Calculated properties

formula & symmetry & case & method & remark & energy change of the overall reaction per etched atom [eV] \\
\hline
adatom on Cu(111) & - & reaction Cu* + HCl(g) + PMe3(g) → CuCl(PMe3)(g) + 0.5 H2(g) at the added Cu atom (originally bonded to 3 Cu), A = 1.37 nm² per surface cell & rev-vdW-DF2//r²SCAN+rVV10 & not checked against measurements & -1.14 \\
HfF4(100) with a single extra HfF4 formula unit & - & reaction Hf* + 4 F* + C2H6(g) → HfF3(C2H5)(g) + HF(g) at the added Hf atom (originally bonded to 6 F), A = 1.52 nm² per surface cell & RPBE//r²SCAN+rVV10 & r2SCAN+rVV10 missed its lab check on which materials etch & 2.19 \\
amorphous Al2O3 (7.2 F nm⁻²) & - & reaction Al* + 3 F* + 2 PMe3(g) → Al vacancy + AlF3(PMe3)2(g) at a top Al atom (originally bonded to 2 O and 2 F), A = 1.11 nm² per surface cell & r²SCAN+rVV10 & not checked against measurements; one patch of a glass that a learned potential made; the surface is metastable, as it has a lower form & 0.99 \\
NiCl2(10-14) surface & - & reaction Ni* + 2 Cl* + 2 HNMe2(g) → Ni vacancy + Ni(NMe2)2(g) + 2 HCl(g) at a top Ni atom (originally bonded to 5 Cl), A = 1.44 nm² per surface cell & ωB97M-V//r²SCAN+rVV10 & r2SCAN+rVV10 missed its lab check on which materials etch; its electronic state is in doubt & 5.61 \\
YF3 (bulk) & Pnma & etch reaction YF3(s) + 2 NH3(g) → YF3(NH3)2(g) & HSE06-D3(BJ)//r²SCAN+rVV10 & only r2SCAN+rVV10 has a lab check's verdict & 2.14 \\
fluorinated (111)-oriented slab of bixbyite In2O3 with 3.4 × 10¹⁴ fluorine atoms per cm² & - & reaction In* + 3 F* + 2 H2(g) → In vacancy + InH2F(g) + 2 HF(g) at a top In atom (originally bonded to 3 O and 3 F), A = 1.78 nm² per surface cell & RPBE//r²SCAN+rVV10 & r2SCAN+rVV10 missed its lab check on which materials etch & 4.34 \\
CoCl2 (bulk) & R-3m & etch reaction CoCl2(s) + 2 H(Me2amd)(g) → Co(Me2amd)2(g) + 2 HCl(g) (Me2amd = N,N'-dimethylacetamidinate) & r²SCAN+rVV10 & another spin state is close in energy & 2.92 \\
bulk NiO & Fm-3m & etch reaction NiO(s) + 2 CH3OH(g) → Ni(OCH3)2(g) + H2O(g) & ωB97M-V//r²SCAN+rVV10 & only r2SCAN+rVV10 has a lab check's verdict & 2.67 \\
clean amorphous HfO2 surface & - & reaction Hf* + 4 CF3COOH(g) → Hf vacancy holding 4 H + Hf(CF3COO)4(g) at a top Hf atom (originally bonded to 5 O), A = 1.19 nm² per surface cell & r²SCAN+rVV10 & this method missed its lab check on which materials etch; one patch of a glass that a learned potential made & -3.33 \\
ZrF4 (bulk) & C2/c & etch reaction ZrF4(s) + 2 HBr(g) → ZrF2Br2(g) + 2 HF(g) & rev-vdW-DF2//r²SCAN+rVV10 & only r2SCAN+rVV10 has a lab check's verdict & 2.34 \\
ZnF2(110) surface & - & reaction Zn* + 2 F* + HCl(g) → Zn vacancy + ZnFCl(g) + HF(g) at a top Zn atom (originally bonded to 5 F), A = 1.65 nm² per surface cell & HSE06-D3(BJ)//r²SCAN+rVV10 & r2SCAN+rVV10 missed its lab check on which materials etch & 2.86 \\
ScF3 (bulk) & Pm-3m & etch reaction ScF3(s) + HCOOH(g) → ScF2(HCOO)(g) + HF(g) & HSE06-D3(BJ)//r²SCAN+rVV10 & only r2SCAN+rVV10 has a lab check's verdict & 3.32 \\
ZnCl2 (bulk) & Pna21 & etch reaction ZnCl2(s) + HCOOH(g) → ZnCl(HCOO)(g) + HCl(g) & RPBE//r²SCAN+rVV10 & only r2SCAN+rVV10 has a lab check's verdict & 1.01 \\
fluorinated m-ZrO2(-111), F areal density 18.0 × 10¹⁴ cm⁻² & - & reaction Zr* + 4 F* + 3 Si(CH3)3(OCH3)(g) → Zr vacancy + ZrF(OCH3)3(g) + 3 SiF(CH3)3(g) at a top Zr atom (originally bonded to already come out onto the surface, 6.4 Å from its site, and has 6 F), after surface restructuring, in a cell of 1.33 nm² & rev-vdW-DF2//r²SCAN+rVV10 & r2SCAN+rVV10 missed its lab check on which materials etch; the surface has many rebuilt forms, and lower ones may exist; the surface is metastable, as it has a lower form & 1.77 \\
MgCl2 (bulk) & R-3m & etch reaction MgCl2(s) + NH3(g) → MgCl2(NH3)(g) & ωB97M-V//r²SCAN+rVV10 & only r2SCAN+rVV10 has a lab check's verdict & 1.43 \\
NiF2(110) surface & - & reaction Ni* + 2 F* + 2 SiCl4(g) → Ni vacancy + NiCl2(g) + 2 SiFCl3(g) at a top Ni atom (originally bonded to 5 F), A = 1.20 nm² per surface cell & RPBE//r²SCAN+rVV10 & r2SCAN+rVV10 missed its lab check on which materials etch & 0.67 \\
fluorinated β-Ga2O3(010), with 11.6 F per nm² & - & reaction Ga* + 3 F* + 2 Hacac(g) → Ga vacancy + GaF(acac)2(g) + 2 HF(g) at a top Ga atom (originally bonded to 3 F and 2 O), 1.37 nm² cell & rev-vdW-DF2//r²SCAN+rVV10 & r2SCAN+rVV10 missed its lab check on which materials etch; the surface is metastable, as it has a lower form & 3.14 \\
amorphous AlOF & - & reaction Al* + 3 F* + Si(CH3)3(OCH3)(g) → Al vacancy + AlF2(OCH3)(g) + SiF(CH3)3(g) at a top Al atom (originally bonded to 4 F and 2 O), in a rebuilt form of the surface, 1.39 nm² cell & rev-vdW-DF2//r²SCAN+rVV10 & r2SCAN+rVV10 missed its lab check on which materials etch; one site of one small amorphous model & 4.63 \\
LiF(100) surface & - & reaction Li* + F* + HBr(g) → Li vacancy + LiBr(g) + HF(g) at a top Li atom (originally bonded to 5 F), A = 1.18 nm² per surface cell & ωB97M-V//r²SCAN+rVV10 & r2SCAN+rVV10 missed its lab check on which materials etch & 3.56 \\
β-phase ZrF4(100) & - & reaction Zr* + 4 F* + TMEDA(g) → Zr vacancy + ZrF4(TMEDA)(g) (TMEDA = tetramethylethylenediamine) at a top Zr atom (originally bonded to 6 F), A = 1.54 nm² per surface cell & rev-vdW-DF2//r²SCAN+rVV10 & not checked against measurements & 0.80 \\
amorphous HfOF2 & - & reaction Hf* + 4 F* + 2 Al(CH3)3(g) → Hf vacancy + HfF2(CH3)2(g) + 2 AlF(CH3)2(g) at a top Hf atom (originally bonded to 6 F), A = 1.39 nm² per surface cell & rev-vdW-DF2//r²SCAN+rVV10 & r2SCAN+rVV10 missed its lab check on which materials etch; one site of one small amorphous model & 2.62 \\
LaF3(0001) surface & - & reaction La* + 3 F* + 3 Hacac(g) → La vacancy + La(acac)3(g) + 3 HF(g) at a top La atom (originally bonded to 9 F), A = 1.33 nm² per surface cell & HSE06-D3(BJ)//r²SCAN+rVV10 & r2SCAN+rVV10 missed its lab check on which materials etch & 5.06 \\
InF3(01-12) surface & - & reaction In* + 3 F* + 2 HBr(g) → In vacancy + InFBr2(g) + 2 HF(g) at a top In atom (originally bonded to 6 F), A = 1.17 nm² per surface cell & RPBE//r²SCAN+rVV10 & r2SCAN+rVV10 missed its lab check on which materials etch & 1.74 \\
MnO(100) at zero adsorbate coverage & - & reaction Mn* + 2 Hacac(g) → Mn vacancy holding 2 H + Mn(acac)2(g) at a top Mn atom (originally bonded to 5 O), A = 1.35 nm² per surface cell & HSE06-D3(BJ)//r²SCAN+rVV10 & r2SCAN+rVV10 missed its lab check on which materials etch & 0.07 \\